1. Fm-3m LiCl(100) on P42/ncm AuBr(001): r2SCAN+rVV10 with HSE06 band edges valence band discontinuity ΔE_v (positive if higher in LiCl) -2.02 eV, conduction band discontinuity ΔE_c (positive if higher in LiCl) 3.37 eV
2. KF (100) deposited on CeO₂ (110): r2SCAN+rVV10 work per unit area to separate the interface into two free surfaces 0.932 J m-2, shortest interfacial contact distance 2.50 Å, interfacial dipole -1.18 eV
3. InSe (0001) (P6₃/mmc) deposited on rhombohedral Al₂O₃ (0001): r2SCAN+rVV10 work per unit area to separate the interface into two free surfaces 0.371 J m-2, shortest interfacial contact distance 2.79 Å, interfacial dipole -0.295 eV
4. MgZr3N (space group Pm-3m), (111) surface: r2SCAN+rVV10 vacuum work function 4.31 eV
5. triclinic HfZrO₄ (001) [baddeleyite (001)] deposited on PtS (101): r2SCAN+rVV10 work per unit area to separate the interface into two free surfaces 1.28 J m-2, shortest interfacial contact distance 2.11 Å, interfacial dipole 0.167 eV
6. Ru (0001) on AlF₃ (11−20): r2SCAN+rVV10 (remark: this method failed a lab check: a work of adhesion's change between two substrates) reversible work per unit area to separate the interface into two free surfaces 0.440 J m-2, effective work of adhesion min(W_sep, 2γ_metal) 0.439 J m-2, angle of contact 150 degrees
7. 2L As: r2SCAN+rVV10 (remark: this method failed a lab check: normal stiffness) layer-breathing force constant per unit area (K_z) 24.8 GPa/nm
8. Si₀.₀₆₂₅Ge₀.₉₃₇₅/Si₀.₉₃₇₅Sn₀.₀₆₂₅ heterostructure on a (001) Si₀.₃₇₅Ge₀.₆₂₅ substrate: HSE06+SOC conduction band discontinuity ΔE_c (positive if higher in Si₀.₉₃₇₅Sn₀.₀₆₂₅) -0.579 eV, valence band discontinuity ΔE_v (positive if higher in Si₀.₀₆₂₅Ge₀.₉₃₇₅) 0.594 eV, theoretical band gap of Si₀.₀₆₂₅Ge₀.₉₃₇₅ 0.769 eV, theoretical band gap of Si₀.₉₃₇₅Sn₀.₀₆₂₅ 0.784 eV
9. Ga₉Hf₂Y (space group P4/mmm): DFT (r2SCAN) bulk modulus K 94 GPa
10. O₃Te (space group P4₂/mnm): hybrid DFT (HSE06) HSE06 Fermi surface complexity factor for electrons 1, smallest principal electron effective mass (HSE06) 0.36 m0, HSE06 conduction-band effective mass in the heavy-mass direction 0.38 m0, minimum same-k energy spacing from the lowest conduction band to the next near the conduction band minimum in HSE06 1.5 eV, assured Fermi surface complexity factor for electrons from HSE06 1, assured HSE06 electron DOS effective mass 0.36 m0
11. ZrNi3Be2 (space group Cmmm), (131) surface, no spin: DFT (LDA) specific surface energy 2.54 J m-2
12. Ho (10-10)/LiCl (100): r2SCAN+rVV10 with HSE06 band edges (remark: this method failed a lab check: a barrier's change between two metals on one substrate; 4f levels left out) Schottky barrier to the conduction band 2.46 eV, Schottky barrier to the valence band 5.43 eV
13. CsF (110) deposited on CsGeI₃ (11-20): r2SCAN+rVV10 work per unit area to separate the interface into two free surfaces 0.172 J m-2, shortest interfacial contact distance 3.08 Å, interfacial dipole -0.549 eV
14. Pb/SiGe (100) interface: r2SCAN with HSE06 band edges Schottky barrier to the conduction band 0.867 eV, Schottky barrier to the valence band 0.168 eV
15. GaP (110) deposited on AlInN₂ (100) [wurtzite (11-20)]: r2SCAN+rVV10 work per unit area to separate the interface into two free surfaces 1.28 J m-2, shortest interfacial contact distance 1.73 Å, interfacial dipole 0.648 eV
16. bcc W (110) deposited on Pb₂ZrTiO₆ (110) [perovskite (100)]: r2SCAN+rVV10 shortest interfacial contact distance 2.00 Å, interfacial dipole 1.64 eV
17. GeMn₃Ta₂ (space group P6₃/mmc): DFT (r2SCAN) formation energy -0.22 eV/atom
18. Pd₁₃Te₃ (100) deposited on Rb₂P₃ (011): r2SCAN+rVV10 (remark: this method failed a lab check: work of separation) work per unit area to separate the interface into two free surfaces 1.84 J m-2
19. Pm-3m SrMg(110) on C2/c GdNbO4(110): r2SCAN+rVV10 with HSE06 band edges (remark: this method failed a lab check: a barrier's change between two metals on one substrate; 4f levels left out) Schottky barrier to the conduction band 0.455 eV, Schottky barrier to the valence band 4.73 eV
20. Fd-3m ZnRh2O4(100) on R-3m CuGaO2(01-12): r2SCAN+rVV10 with HSE06 band edges valence band discontinuity ΔE_v (positive if higher in ZnRh₂O₄) -0.153 eV, conduction band discontinuity ΔE_c (positive if higher in ZnRh₂O₄) 0.341 eV
21. WS₂ (0001) on top of cubic HfO₂ (111): r2SCAN+rVV10 with HSE06 band edges valence band discontinuity ΔE_v (positive if higher in WS₂) 2.52 eV, conduction band discontinuity ΔE_c (positive if higher in WS₂) -1.41 eV
22. HoTl (110)/BeSe (110): r2SCAN+rVV10 with HSE06 band edges (remark: this method failed a lab check: a barrier's change between two metals on one substrate; 4f levels left out) Schottky barrier to the conduction band 1.49 eV, Schottky barrier to the valence band 1.85 eV
23. LiI (100) deposited on AlSb (110): r2SCAN+rVV10 work per unit area to separate the interface into two free surfaces 0.321 J m-2, shortest interfacial contact distance 2.73 Å, interfacial dipole -1.51 eV
24. RhSi (100) deposited on monoclinic HfO₂ (11-1): r2SCAN+rVV10 (remark: this method failed a lab check: work of separation) work per unit area to separate the interface into two free surfaces 1.17 J m-2